RhCo4Ga5(110) surface (P4/mmm), 4.1 Å thick | r2SCAN | N(E) within ~0.2 eV of EF: 0.429 states/eV per atom | spin polarization ratio near the Fermi energy: -2.76 % | largest single-site spin moment (m_max): 1.667 μ_B